First-principles data

compound, symmetry, system, functional, result
NbWHf₂O₈, "Immm, orthorhombic", -, DFT (PBEsol), average DOS within approximately ±0.4 eV of the Fermi level 0.517 states/eV per atom
RuNiAl₂, "P4mm, tetragonal", +1% uniaxial deformation along [001], RPBE, "average DOS within approximately ±0.4 eV of the Fermi level 0.484 states/eV per atom; strain energy 1.001 meV per atom; σ (uniaxial, tension positive) 2.209 GPa"